DFT results

Calculations on ZnBeSe$_{2}$ (Pmn2$_{1}$, no. 31) with r2SCAN meta-GGA yield a G-modulus of 40 GPa and an E-modulus of 100 GPa.
With r2SCAN meta-GGA, we obtain for Co$_{3}$Ir$_{2}$ (C2/m, no. 12) a G-modulus of 103 GPa and an E-modulus of 267 GPa.